r2SCAN+rVV10 run on monoclinic Sr3Au4Sb2 (space group C2/m, monoclinic) finished: CIE L* = 77, CIE a* = -3, b* coordinate in CIELAB colour space = 0.00, C*ab = 3
r2SCAN run on tetragonal NiRhZnGe (space group I-4m2, tetragonal) finished: CIE L* = 76, CIE a* = 1, b* coordinate in CIELAB colour space = -3, C*ab = 3
r2SCAN run on CuAl4 (space group I4/m) finished: CIE L* = 90, CIE a* = 0.00, b* coordinate in CIELAB colour space = -4, C*ab = 4
r2SCAN+rVV10 run on Fr2AgBr4 (space group I4/mmm) finished: CIE L* = 34, CIE a* = -3, b* coordinate in CIELAB colour space = -10, C*ab = 11
r2SCAN run on tetragonal Zr4RhZn (space group P4/mmm, tetragonal) finished: CIE L* = 82, CIE a* = 0.00, b* coordinate in CIELAB colour space = 2, C*ab = 2
r2SCAN run on La3Rh8In (space group R3m) finished: CIE L* = 82, CIE a* = 1, b* coordinate in CIELAB colour space = 7, C*ab = 7
r2SCAN run on Ti4ZnC3 (space group P63/mmc) finished: CIE L* = 73, CIE a* = 0.00, b* coordinate in CIELAB colour space = -3, C*ab = 3
r2SCAN run on orthorhombic Sc5Rh6Au (space group Immm, orthorhombic) finished: CIE L* = 74, CIE a* = 2, b* coordinate in CIELAB colour space = 6, C*ab = 7
r2SCAN run on monoclinic Zr2NiSn (space group P2_1/m, monoclinic) finished: CIE L* = 72, CIE a* = 1, b* coordinate in CIELAB colour space = -1, C*ab = 2
r2SCAN run on orthorhombic K3Au5In (space group Imma, orthorhombic) finished: CIE L* = 78, CIE a* = 1, b* coordinate in CIELAB colour space = 1, C*ab = 1
r2SCAN+U run on rhombohedral Na4ZnCr3O8 (space group R-3m, rhombohedral) finished: CIE L* = 39, CIE a* = -1, b* coordinate in CIELAB colour space = -6, C*ab = 6
r2SCAN run on YbRuIrSi2 (space group I-4m2) finished: CIE L* = 74, CIE a* = 0.00, b* coordinate in CIELAB colour space = 4, C*ab = 4
r2SCAN run on rhombohedral Hf4PdC3 (space group R-3m, rhombohedral) finished: CIE L* = 74, CIE a* = 1, b* coordinate in CIELAB colour space = 4, C*ab = 5
r2SCAN run on tetragonal TiGa2 (space group I4_1/amd, tetragonal) finished: CIE L* = 77, CIE a* = 1, b* coordinate in CIELAB colour space = 3, C*ab = 3
r2SCAN run on tetragonal Sc4AuIn3 (space group P4/mmm, tetragonal) finished: CIE L* = 75, CIE a* = -1, b* coordinate in CIELAB colour space = -1, C*ab = 1
r2SCAN run on orthorhombic Cu3Al (space group Pmmn, orthorhombic) finished: CIE L* = 87, CIE a* = 2, b* coordinate in CIELAB colour space = 30, C*ab = 30